When amorphous B0.5Si0.5O0.7N0.7 is calculated with r2SCAN+rVV10 (remark: a learned potential made the glass), the mean coordination of the cations is 3.49, the mean bond length is 1.576 Å and the formation energy is -1.78 eV/atom.